Au2Sc3Mg3 (P-62m, hexagonal) by DFT-PBEsol → frequency of the lowest Γ-point optical mode (negative values denote imaginary frequencies) 69.09 cm-1